Al3As2PO12 in C2, #5 | r²SCAN (remark: doubtful: it includes the strain energy of another functional's geometry) | energy of mixing ΔE_mix (reference states: AlAsO4 and AlPO4, both in space group P3121): 0.938 meV per atom